| formula | system | method | remark | result |
|---|---|---|---|---|
| m-HfO2 (110) slab in vacuum (P21/c, 8 cation layers) | with 3 adsorbed H2O per face in a 38 Å² surface unit cell | LDA on r²SCAN+rVV10 geometries | the same calculation in r2SCAN+rVV10 missed its lab check | E_surf (mean of both faces, relative to the crystal and free H2O at 0 K) -0.7 J m-2; average adsorption energy E_ads per H2O molecule, referenced to the clean slab (negative if favourable) -1.880 eV |
| a free-standing (-111) film of 2 cation layers cut from monoclinic (P21/c) ZrO2 | with 4 × (O replaced by 2 F) on each face per 44 Å² cell | HSE06 on r²SCAN+rVV10 geometries | not checked against measurements; it may have no barrier to the lower form; only metastable | E_surf (mean of both faces, relative to the crystal and free HF and H2O at 0 K) -0.9 J m-2; ΔE vs. bulk m-phase (P21/c) and free HF and H2O at 0 K -618.3 meV per cation; ΔE per O → 2 F exchange vs. the bare slab (HF in, H2O out, negative if favorable) -1.322 eV; magnitude of the vacuum-level step across the film 0.08 eV; ionization energy shift with respect to the bare film (referenced to the bulk band edge, average of both faces) 2.94 eV |